Calculated properties

Compound  System  Functional  Remark  Core-level C 1s binding-energy shift (relative to C bonded to 3 H and Si in gaseous SiMe3(NC4H8)) [eV]
(101)-oriented α-cristobalite SiO2 with a single-silanol surface concentration of 4.9 × 10¹⁴ cm⁻²  C atom (in C6H14NSi; bonded to 3 H and Si; one of 2 alike) of the adsorbed product of the step O-H* + SiMe3(NC4H8) → O-SiMe2(NC4H8)* + CH4, at a coverage of 0.61/nm²  HSE06 ΔSCF on r2SCAN+rVV10 geometries  not checked against measurements; the product may have lower forms  0.32